Dy6Mn7Al16 (space group I4/mmm)
functional: PBE
remark: 4f levels left out
calculated lowest unoccupied minus highest occupied band energy on the Brillouin-zone sampling grid (can exceed the band gap, 0 if smaller than 0.1 eV): 0.00 eV

ordered Hf0.5Zr0.5Se2 (space group I-4m2, no. 119)
functional: PBE
remark: doubtful
G_Hill: 30.20 GPa
Young's modulus E in the Hill approximation: 73.12 GPa
elastic tensor component C11: 166.9 GPa
elastic tensor component C12: 25.88 GPa
elastic tensor component C13: 13.27 GPa
elastic tensor component C33: 36.51 GPa